Simulation summary

Crystal & Symmetry & System & Theory & Result & expt. \\
\hline
Fe2OCl4·4H2O & P-42m & - & r²SCAN+U+rVV10 & volume 15 Å³ per atom & - \\
strontium scandate & Cmcm & - & HSE06 & calculated direct gap Eg^dir 4.58 eV & - \\
potassium copper fluoride (KCu2F5) & C2/c & - & r2SCAN & ρ_calc 3.88 g/cm³; energy above the lowest-energy combination of other phases 33 meV per atom; crystal binding energy relative to isolated atoms 3.78 eV atom⁻¹ & - \\
VCoP & Pnma & no spin & r2SCAN & volume 11 Å³ per atom & - \\
Rb2Pb2Ge2O9 & Cmcm & - & r2SCAN & ρ_calc 5.97 g/cm³; crystal binding energy relative to isolated atoms 4.20 eV atom⁻¹ & - \\
Na2OH6F6 & P21/c & - & HSE06+D3 & calculated bandgap 9.0 eV & - \\
lead(II) titanate & R-3 & - & HSE06 & calculated bandgap 3.0 eV & - \\
silver gold fluoride (AgAuF6) & P42/mcm & - & PBE & calculated direct gap Eg^dir 1.07 eV & - \\
ordered K0.5Li0.5ScSe2 & R-3m & - & r²SCAN+rVV10 & ρ_calc 4.09 g/cm³; energy above the lowest-energy combination of other phases 5 meV per atom; crystal binding energy relative to isolated atoms 4.58 eV atom⁻¹ & - \\
akimotoite (magnesium metasilicate) & - & - & r2SCAN & ρ_calc 3.80 g/cm³; crystal binding energy relative to isolated atoms 5.94 eV atom⁻¹ & density 3.81 g/cm³ (ilmenite, from X-ray cell) \\
calcium yttrium copper sulfide (Ca2YCuS4) & C2/m & - & r2SCAN & ρ_calc 3.47 g/cm³; energy above the lowest-energy combination of other phases 23 meV per atom; crystal binding energy relative to isolated atoms 5.02 eV atom⁻¹ & - \\
LiZrSn intermetallic & P63/mmc & - & r2SCAN & ρ_calc 6.16 g/cm³; energy above the lowest-energy combination of other phases 26 meV per atom; crystal binding energy relative to isolated atoms 4.03 eV atom⁻¹; electronic density of states at the Fermi level N(EF) 0.38 per eV per atom & - \\
ScZr3 intermetallic & Pm-3m & - & PBE & magnetic moment per atom 0.0 Bohr magnetons per atom & - \\
BaLaCuFeO5 & Pmmm & - & r²SCAN+U & magnetic moment per atom 0.0 Bohr magnetons per atom & - \\
cesium copper cobalt oxide (Cs3CuCoO5) & P1 & - & r2SCAN & site magnetic moment (max.) 2.76 μB; μ_0M_s 0.00 T; energy advantage of parallel spin alignment over the best alternative arrangement -318 meV per magnetic atom & - \\
lutetium chromium oxide (Lu5Cr3O12) & P21/c & - & r²SCAN+U & ρ_calc 9.01 g/cm³; energy above the lowest-energy combination of other phases 40 meV per atom & - \\
magnesium tetraphosphide & C2/c & - & HSE06 & calculated direct gap Eg^dir 1.77 eV & - \\
ordered Ge0.5Si0.5HCl3 & P3 & - & r²SCAN+rVV10 & ΔEf -1.0 eV atom⁻¹ & - \\
Ca3Ag4Pb2 intermetallic & P-6m2 & - & r2SCAN & rigidity modulus 24 GPa; E 61 GPa & - \\
Mo3O(P2O7)2 & Pmmn & - & r²SCAN+U & calculated direct gap Eg^dir 2.55 eV & - \\
TlCoCl3 & Pnma & transition: Néel & r²SCAN+U fit to orders & mean-field Néel temperature T_N from energy mapping 275 K; Weiss temperature θ from a fit to spin-configuration energies -329 K; magnon bandwidth W from a fit to the energies of magnetic configurations 48 meV; magnon speed from a fit to the energies of magnetic configurations 20.6 km/s & - \\
Mg5NiMnO8 & Immm & - & r²SCAN+U & ΔEf -2.4 eV atom⁻¹ & - \\
Ho3Al2 intermetallic & P42/mnm & - & PBE & rigidity modulus 34.5 GPa; E 87 GPa & - \\
bismuth zinc titanate & Cm & - & PBEsol, harmonic & lowest zone-centre optic phonon wavenumber calculated with PBEsol (negative when imaginary) 59 cm^-1; PBEsol wavenumber of the highest mode at q = 0 with no LO-TO correction 721 cm^-1; PBEsol-calculated frequency of the lowest-lying cell-doubling phonon (negative for an unstable mode) -30 cm^-1; PBEsol frequency of the most unstable phonon mode (negative, or 0 if no mode is unstable) -30 cm^-1; ω_max (PBEsol phonons) 805 cm^-1 & - \\